Calculations on W$_3$Ni$_2$N in P4$_1$32 (cell and coordinates from the r²SCAN meta-GGA) with PBEsol + Boltzmann transport with a constant relaxation time (remark: the same calculation in r2SCAN missed its lab check on Hall coefficients for a constant mean free path) yield an ordinary R$_H$ (295 K, B → 0) of 3.89 ×10⁻¹⁰ m³/C.
With PBEsol + Boltzmann transport with a constant mean free path, we obtain for SrAl2 in Imma (r2SCAN structure, axes a < c < b) (remark: the same calculation in r2SCAN missed its lab check; a component's sign depends on the scattering that is assumed; so anisotropic that a polycrystal's value can lie far from the mean) a 295 K ordinary Hall coeff. (low field, B along a, − for electrons, + for holes) of -9.05 ×10⁻¹⁰ m³/C, an ordinary low-field Hall coefficient R$_H$ for B ∥ b at 295 K (negative for electrons) of 1.92 ×10⁻¹⁰ m³/C, an ordinary part of the weak-field Hall coefficient at 295 K for H//c (R$_H$ < 0 if electron-like) of -4.02 ×10⁻¹⁰ m³/C and a directionally averaged low-field Hall coefficient R$_0$ at T = 295 K of -3.72 ×10⁻¹⁰ m³/C.
With r2SCAN + Boltzmann transport with a constant mean free path, we obtain for TaNiP in Pnma (r2SCAN cell and atomic positions, with c > a > b) (remark: this method missed its lab check; the bands' parts of the mean Hall coefficient nearly cancel, so unequal scattering could change even its sign) a 295 K ordinary Hall coeff. (low field, B along a, − for electrons, + for holes) of 19.6 ×10⁻¹⁰ m³/C, an ordinary low-field Hall coefficient R$_H$ for B ∥ b at 295 K (negative for electrons) of 33.3 ×10⁻¹⁰ m³/C, an ordinary part of the weak-field Hall coefficient at 295 K for H//c (R$_H$ < 0 if electron-like) of -14.8 ×10⁻¹⁰ m³/C and a directionally averaged low-field Hall coefficient R$_0$ at T = 295 K of 12.7 ×10⁻¹⁰ m³/C.
Calculations on LaPd$_2$Ga$_3$ in P6/mmm (cell and coordinates from the r²SCAN meta-GGA) with HSE06 + Boltzmann transport with a constant relaxation time (remark: the same calculation in r2SCAN missed its lab check on Hall coefficients for a constant mean free path) yield a 295 K ordinary Hall coeff. (low field, B along a, − for electrons, + for holes) of 1.30 ×10⁻¹⁰ m³/C, an ordinary part of the weak-field Hall coefficient at 295 K for H//c (R$_H$ < 0 if electron-like) of 0.524 ×10⁻¹⁰ m³/C and a directionally averaged low-field Hall coefficient R$_0$ at T = 295 K of 1.04 ×10⁻¹⁰ m³/C.
Calculations on LiTi3S6 in P-3m1 (r2SCAN structure) with PBEsol + Boltzmann transport with a constant relaxation time (remark: the same calculation in r2SCAN missed its lab check on Hall coefficients for a constant mean free path; without dispersion, so weakly bound layers or chains may lie too far apart; so anisotropic that a polycrystal's value can lie far from the mean; numerically unsure, as it hardly conducts in one direction) yield a 295 K ordinary Hall coeff. (low field, B along a, − for electrons, + for holes) of -11.7 ×10⁻¹⁰ m³/C, an ordinary part of the weak-field Hall coefficient at 295 K for H//c (R$_H$ < 0 if electron-like) of -5.61 ×10⁻¹⁰ m³/C and a directionally averaged low-field Hall coefficient R$_0$ at T = 295 K of -9.67 ×10⁻¹⁰ m³/C.
Calculations on K$_3$Au$_5$Tl in Imma (r²SCAN geometry, a < c < b setting) with HSE06 + Boltzmann transport with a constant mean free path (remark: the same calculation in r2SCAN missed its lab check) yield a 295 K ordinary Hall coeff. (low field, B along a, − for electrons, + for holes) of -24.6 ×10⁻¹⁰ m³/C, an ordinary low-field Hall coefficient R$_H$ for B ∥ b at 295 K (negative for electrons) of -12.9 ×10⁻¹⁰ m³/C, an ordinary part of the weak-field Hall coefficient at 295 K for H//c (R$_H$ < 0 if electron-like) of -6.99 ×10⁻¹⁰ m³/C and a directionally averaged low-field Hall coefficient R$_0$ at T = 295 K of -14.8 ×10⁻¹⁰ m³/C.
Calculations on SrPtGe in P2$_1$3 (cell and coordinates from the r²SCAN meta-GGA) with r2SCAN+SOC + Boltzmann transport with a constant mean free path (remark: the same calculation in r2SCAN missed its lab check) yield an ordinary R$_H$ (295 K, B → 0) of 10.9 ×10⁻¹⁰ m³/C.
Calculations on LiPdIn$_2$ in Fm$\bar{3}$m (cell and coordinates from the r²SCAN meta-GGA) with LAK + Boltzmann transport with a constant mean free path (remark: the same calculation in r2SCAN missed its lab check) yield an ordinary R$_H$ (295 K, B → 0) of 2.69 ×10⁻¹⁰ m³/C.
With PBEsol + Boltzmann transport with a constant mean free path, we obtain for SrMg$_2$Pd in Cmcm (r²SCAN geometry, a < c < b setting) (remark: the same calculation in r2SCAN missed its lab check; a component's sign depends on the scattering that is assumed; so anisotropic that a polycrystal's value can lie far from the mean) a 295 K ordinary Hall coeff. (low field, B along a, − for electrons, + for holes) of -0.339 ×10⁻¹⁰ m³/C, an ordinary low-field Hall coefficient R$_H$ for B ∥ b at 295 K (negative for electrons) of -3.03 ×10⁻¹⁰ m³/C, an ordinary part of the weak-field Hall coefficient at 295 K for H//c (R$_H$ < 0 if electron-like) of -0.029 ×10⁻¹⁰ m³/C and a directionally averaged low-field Hall coefficient R$_0$ at T = 295 K of -1.13 ×10⁻¹⁰ m³/C.
With PBEsol + Boltzmann transport with a constant relaxation time, we obtain for Ta3Be2 in P4/mbm (r2SCAN structure) (remark: the same calculation in r2SCAN missed its lab check on Hall coefficients for a constant mean free path) a 295 K ordinary Hall coeff. (low field, B along a, − for electrons, + for holes) of 0.531 ×10⁻¹⁰ m³/C, an ordinary part of the weak-field Hall coefficient at 295 K for H//c (R$_H$ < 0 if electron-like) of 1.67 ×10⁻¹⁰ m³/C and a directionally averaged low-field Hall coefficient R$_0$ at T = 295 K of 0.909 ×10⁻¹⁰ m³/C.
Calculations on LaNi4B in P6/mmm (r2SCAN structure) with HSE06 + Boltzmann transport with a constant mean free path (remark: the same calculation in r2SCAN missed its lab check; so anisotropic that a polycrystal's value can lie far from the mean) yield a 295 K ordinary Hall coeff. (low field, B along a, − for electrons, + for holes) of 2.77 ×10⁻¹⁰ m³/C, an ordinary part of the weak-field Hall coefficient at 295 K for H//c (R$_H$ < 0 if electron-like) of 6.70 ×10⁻¹⁰ m³/C and a directionally averaged low-field Hall coefficient R$_0$ at T = 295 K of 4.08 ×10⁻¹⁰ m³/C.
Calculations on Sc$_5$Pt$_9$Si$_7$ in P$\bar{6}$ (cell and coordinates from the r²SCAN meta-GGA) with r2SCAN + Boltzmann transport with a constant mean free path (remark: this method missed its lab check; so anisotropic that a polycrystal's value can lie far from the mean) yield a 295 K ordinary Hall coeff. (low field, B along a, − for electrons, + for holes) of 30.2 ×10⁻¹⁰ m³/C, an ordinary part of the weak-field Hall coefficient at 295 K for H//c (R$_H$ < 0 if electron-like) of -26.6 ×10⁻¹⁰ m³/C and a directionally averaged low-field Hall coefficient R$_0$ at T = 295 K of 11.3 ×10⁻¹⁰ m³/C.
With HSE06 + Boltzmann transport with a constant mean free path, we obtain for iridium ditelluride (IrTe$_2$) in C2/m (r2SCAN-optimized geometry with lattice parameters b < c < a) (remark: the same calculation in r2SCAN missed its lab check; so anisotropic that a polycrystal's value can lie far from the mean) a directionally averaged low-field Hall coefficient R$_0$ at T = 295 K of -0.339 ×10⁻¹⁰ m³/C.
Calculations on C14 ReBe$_2$ (cell and coordinates from the r²SCAN meta-GGA) with PBEsol + Boltzmann transport with a constant relaxation time (remark: the same calculation in r2SCAN missed its lab check on Hall coefficients for a constant mean free path) yield a 295 K ordinary Hall coeff. (low field, B along a, − for electrons, + for holes) of 0.085 ×10⁻¹⁰ m³/C, an ordinary part of the weak-field Hall coefficient at 295 K for H//c (R$_H$ < 0 if electron-like) of -2.33 ×10⁻¹⁰ m³/C and a directionally averaged low-field Hall coefficient R$_0$ at T = 295 K of -0.719 ×10⁻¹⁰ m³/C.
With PBEsol + Boltzmann transport with a constant relaxation time, we obtain for HfCuSi2 in P4/nmm (r2SCAN structure) (remark: the same calculation in r2SCAN missed its lab check on Hall coefficients for a constant mean free path) a 295 K ordinary Hall coeff. (low field, B along a, − for electrons, + for holes) of 4.36 ×10⁻¹⁰ m³/C, an ordinary part of the weak-field Hall coefficient at 295 K for H//c (R$_H$ < 0 if electron-like) of 0.238 ×10⁻¹⁰ m³/C and a directionally averaged low-field Hall coefficient R$_0$ at T = 295 K of 2.98 ×10⁻¹⁰ m³/C.
With HSE06 + Boltzmann transport with a constant mean free path, we obtain for Pt$_8$In$_2$As in P4/mmm (cell and coordinates from the r²SCAN meta-GGA) (remark: the same calculation in r2SCAN missed its lab check) a 295 K ordinary Hall coeff. (low field, B along a, − for electrons, + for holes) of 6.68 ×10⁻¹⁰ m³/C, an ordinary part of the weak-field Hall coefficient at 295 K for H//c (R$_H$ < 0 if electron-like) of 9.71 ×10⁻¹⁰ m³/C and a directionally averaged low-field Hall coefficient R$_0$ at T = 295 K of 7.69 ×10⁻¹⁰ m³/C.
With r2SCAN+SOC + Boltzmann transport with a constant relaxation time, we obtain for Pt2CuAl in P4/mmm (r2SCAN structure) (remark: the same calculation in r2SCAN missed its lab check on Hall coefficients for a constant mean free path) a 295 K ordinary Hall coeff. (low field, B along a, − for electrons, + for holes) of 4.12 ×10⁻¹⁰ m³/C, an ordinary part of the weak-field Hall coefficient at 295 K for H//c (R$_H$ < 0 if electron-like) of 9.69 ×10⁻¹⁰ m³/C and a directionally averaged low-field Hall coefficient R$_0$ at T = 295 K of 5.97 ×10⁻¹⁰ m³/C.
Calculations on BaPb$_3$ in R$\bar{3}$m (cell and coordinates from the r²SCAN meta-GGA) with r2SCAN+SOC + Boltzmann transport with a constant relaxation time (remark: the same calculation in r2SCAN missed its lab check on Hall coefficients for a constant mean free path; so anisotropic that a polycrystal's value can lie far from the mean) yield a 295 K ordinary Hall coeff. (low field, B along a, − for electrons, + for holes) of 0.238 ×10⁻¹⁰ m³/C, an ordinary part of the weak-field Hall coefficient at 295 K for H//c (R$_H$ < 0 if electron-like) of -1.28 ×10⁻¹⁰ m³/C and a directionally averaged low-field Hall coefficient R$_0$ at T = 295 K of -0.268 ×10⁻¹⁰ m³/C.
Calculations on hexagonal copper monoselenide (cell and coordinates from the r²SCAN meta-GGA) with r2SCAN + Boltzmann transport with a constant mean free path (remark: this method missed its lab check; so anisotropic that a polycrystal's value can lie far from the mean) yield a 295 K ordinary Hall coeff. (low field, B along a, − for electrons, + for holes) of 4.81 ×10⁻¹⁰ m³/C, an ordinary part of the weak-field Hall coefficient at 295 K for H//c (R$_H$ < 0 if electron-like) of 7.78 ×10⁻¹⁰ m³/C and a directionally averaged low-field Hall coefficient R$_0$ at T = 295 K of 5.80 ×10⁻¹⁰ m³/C.
With PBEsol + Boltzmann transport with a constant relaxation time, we obtain for YNi$_4$Si in Cmmm (r2SCAN-relaxed structure, c < a < b) (remark: the same calculation in r2SCAN missed its lab check on Hall coefficients for a constant mean free path) a 295 K ordinary Hall coeff. (low field, B along a, − for electrons, + for holes) of 0.259 ×10⁻¹⁰ m³/C, an ordinary low-field Hall coefficient R$_H$ for B ∥ b at 295 K (negative for electrons) of 0.274 ×10⁻¹⁰ m³/C, an ordinary part of the weak-field Hall coefficient at 295 K for H//c (R$_H$ < 0 if electron-like) of -0.626 ×10⁻¹⁰ m³/C and a directionally averaged low-field Hall coefficient R$_0$ at T = 295 K of -0.031 ×10⁻¹⁰ m³/C.
With HSE06 + Boltzmann transport with a constant relaxation time, we obtain for LiCu$_2$P$_2$ in I4/mmm (cell and coordinates from the r²SCAN meta-GGA) (remark: the same calculation in r2SCAN missed its lab check on Hall coefficients for a constant mean free path) a 295 K ordinary Hall coeff. (low field, B along a, − for electrons, + for holes) of 2.58 ×10⁻¹⁰ m³/C, an ordinary part of the weak-field Hall coefficient at 295 K for H//c (R$_H$ < 0 if electron-like) of 1.46 ×10⁻¹⁰ m³/C and a directionally averaged low-field Hall coefficient R$_0$ at T = 295 K of 2.21 ×10⁻¹⁰ m³/C.
With HSE06 + Boltzmann transport with a constant relaxation time, we obtain for CsCl-type LiAg (cell and coordinates from the r²SCAN meta-GGA) (remark: the same calculation in r2SCAN missed its lab check on Hall coefficients for a constant mean free path) an ordinary R$_H$ (295 K, B → 0) of -0.672 ×10⁻¹⁰ m³/C.
Calculations on LaHg$_3$ in P6$_3$/mmc (cell and coordinates from the r²SCAN meta-GGA) with r2SCAN+SOC + Boltzmann transport with a constant mean free path (remark: the same calculation in r2SCAN missed its lab check; the mean Hall coefficient's sign depends on the scattering that is assumed) yield a 295 K ordinary Hall coeff. (low field, B along a, − for electrons, + for holes) of -1.56 ×10⁻¹⁰ m³/C, an ordinary part of the weak-field Hall coefficient at 295 K for H//c (R$_H$ < 0 if electron-like) of 1.02 ×10⁻¹⁰ m³/C and a directionally averaged low-field Hall coefficient R$_0$ at T = 295 K of -0.700 ×10⁻¹⁰ m³/C.
With PBEsol + Boltzmann transport with a constant mean free path, we obtain for HfMoSi in Pnma (r2SCAN cell and atomic positions, with c > a > b) (remark: the same calculation in r2SCAN missed its lab check; a component's sign depends on the scattering that is assumed) a 295 K ordinary Hall coeff. (low field, B along a, − for electrons, + for holes) of -0.394 ×10⁻¹⁰ m³/C, an ordinary low-field Hall coefficient R$_H$ for B ∥ b at 295 K (negative for electrons) of -5.61 ×10⁻¹⁰ m³/C, an ordinary part of the weak-field Hall coefficient at 295 K for H//c (R$_H$ < 0 if electron-like) of -2.09 ×10⁻¹⁰ m³/C and a directionally averaged low-field Hall coefficient R$_0$ at T = 295 K of -2.70 ×10⁻¹⁰ m³/C.
Calculations on BaIrIn$_4$ in Pmma (r2SCAN-optimized geometry with lattice parameters b < c < a) with LAK + Boltzmann transport with a constant relaxation time (remark: the same calculation in r2SCAN missed its lab check on Hall coefficients for a constant mean free path) yield a 295 K ordinary Hall coeff. (low field, B along a, − for electrons, + for holes) of 9.83 ×10⁻¹⁰ m³/C, an ordinary low-field Hall coefficient R$_H$ for B ∥ b at 295 K (negative for electrons) of 15.7 ×10⁻¹⁰ m³/C, an ordinary part of the weak-field Hall coefficient at 295 K for H//c (R$_H$ < 0 if electron-like) of 7.40 ×10⁻¹⁰ m³/C and a directionally averaged low-field Hall coefficient R$_0$ at T = 295 K of 11.0 ×10⁻¹⁰ m³/C.
Calculations on LaIrGe in I4$_1$md (cell and coordinates from the r²SCAN meta-GGA) with LAK + Boltzmann transport with a constant relaxation time (remark: the same calculation in r2SCAN missed its lab check on Hall coefficients for a constant mean free path) yield a 295 K ordinary Hall coeff. (low field, B along a, − for electrons, + for holes) of 6.22 ×10⁻¹⁰ m³/C, an ordinary part of the weak-field Hall coefficient at 295 K for H//c (R$_H$ < 0 if electron-like) of -1.37 ×10⁻¹⁰ m³/C and a directionally averaged low-field Hall coefficient R$_0$ at T = 295 K of 3.69 ×10⁻¹⁰ m³/C.
With r2SCAN + Boltzmann transport with electron-phonon scattering, we obtain for ScPt$_2$Si in Cmcm (setting with a shortest and b longest) (remark: this method missed its lab check on Hall coefficients for a constant mean free path; so anisotropic that a polycrystal's value can lie far from the mean) a 295 K ordinary Hall coeff. (low field, B along a, − for electrons, + for holes) of 1.54 ×10⁻¹⁰ m³/C, an ordinary low-field Hall coefficient R$_H$ for B ∥ b at 295 K (negative for electrons) of 4.32 ×10⁻¹⁰ m³/C, an ordinary part of the weak-field Hall coefficient at 295 K for H//c (R$_H$ < 0 if electron-like) of 4.24 ×10⁻¹⁰ m³/C, a directionally averaged low-field Hall coefficient R$_0$ at T = 295 K of 3.37 ×10⁻¹⁰ m³/C and a Hall mobility μ$_H$ limited by electron-phonon scattering (T = 295 K, from orientationally averaged quantities) of 11 cm2/V·s.
Calculations on NiPdAs in P-62m (r2SCAN structure) with PBEsol + Boltzmann transport with a constant relaxation time (remark: the same calculation in r2SCAN missed its lab check on Hall coefficients for a constant mean free path) yield a 295 K ordinary Hall coeff. (low field, B along a, − for electrons, + for holes) of 1.99 ×10⁻¹⁰ m³/C, an ordinary part of the weak-field Hall coefficient at 295 K for H//c (R$_H$ < 0 if electron-like) of -0.615 ×10⁻¹⁰ m³/C and a directionally averaged low-field Hall coefficient R$_0$ at T = 295 K of 1.12 ×10⁻¹⁰ m³/C.
Calculations on RuSn$_2$ in I4/mcm with r2SCAN + Boltzmann transport with electron-phonon scattering (remark: this method missed its lab check on Hall coefficients for a constant mean free path) yield a 295 K ordinary Hall coeff. (low field, B along a, − for electrons, + for holes) of 1.30 ×10⁻¹⁰ m³/C, an ordinary part of the weak-field Hall coefficient at 295 K for H//c (R$_H$ < 0 if electron-like) of -0.279 ×10⁻¹⁰ m³/C, a directionally averaged low-field Hall coefficient R$_0$ at T = 295 K of 0.773 ×10⁻¹⁰ m³/C and a Hall mobility μ$_H$ limited by electron-phonon scattering (T = 295 K, from orientationally averaged quantities) of 3.6 cm2/V·s.
With r2SCAN + Boltzmann transport with a constant relaxation time, we obtain for CsHgBr$_3$ in Pm$\bar{3}$m (cell and coordinates from the r²SCAN meta-GGA) (remark: this method missed its lab check on Hall coefficients for a constant mean free path; without dispersion, so weakly bound layers or chains may lie too far apart; the mean Hall coefficient's sign depends on the scattering that is assumed) an ordinary R$_H$ (295 K, B → 0) of -146 ×10⁻¹⁰ m³/C.
With r2SCAN+SOC + Boltzmann transport with a constant relaxation time, we obtain for YNiAl$_4$ in Cmcm (r²SCAN geometry, a < c < b setting) (remark: the same calculation in r2SCAN missed its lab check on Hall coefficients for a constant mean free path; so anisotropic that a polycrystal's value can lie far from the mean) a 295 K ordinary Hall coeff. (low field, B along a, − for electrons, + for holes) of 2.99 ×10⁻¹⁰ m³/C, an ordinary low-field Hall coefficient R$_H$ for B ∥ b at 295 K (negative for electrons) of 0.457 ×10⁻¹⁰ m³/C, an ordinary part of the weak-field Hall coefficient at 295 K for H//c (R$_H$ < 0 if electron-like) of 1.08 ×10⁻¹⁰ m³/C and a directionally averaged low-field Hall coefficient R$_0$ at T = 295 K of 1.51 ×10⁻¹⁰ m³/C.
Calculations on Y3AlC3 in Pmma (r2SCAN structure, axes b < a < c) with r2SCAN + Boltzmann transport with a constant mean free path (remark: this method missed its lab check; without dispersion, so weakly bound layers or chains may lie too far apart; the mean Hall coefficient's sign depends on the scattering that is assumed; the bands' parts of the mean Hall coefficient nearly cancel, so unequal scattering could change even its sign; so anisotropic that a polycrystal's value can lie far from the mean) yield a 295 K ordinary Hall coeff. (low field, B along a, − for electrons, + for holes) of 4.83 ×10⁻¹⁰ m³/C, an ordinary low-field Hall coefficient R$_H$ for B ∥ b at 295 K (negative for electrons) of -0.551 ×10⁻¹⁰ m³/C, an ordinary part of the weak-field Hall coefficient at 295 K for H//c (R$_H$ < 0 if electron-like) of 0.200 ×10⁻¹⁰ m³/C and a directionally averaged low-field Hall coefficient R$_0$ at T = 295 K of 1.49 ×10⁻¹⁰ m³/C.